Compound	System	Method	Remark	O 1s binding energy (referenced to the vacuum level of the adsorbate-free surface, calibrated to one measured line) [eV]	Binding energy offset of the oxygen 1s photoemission peak from the substrate's own peak [eV]
hydroxylated α-cristobalite SiO2(101) (single silanols, 4.9 OH/nm²)	surface O atom (bonded to H and Si, and to Al of the adsorbate; 0.1 Å below the adsorbate-free surface's top heavy atom) beside the adsorbed product of the step O-AlMe2* + H2O → O-AlMe(OH)* + CH4 (earlier: AlMe3 monomer binds at O-H and loses Me as CH4), 0.61 nm⁻² coverage	PBEsol ΔSCF on r2SCAN+rVV10 geometries	its lab check passed, but had no case like this; the product may have lower forms	539.90	1.96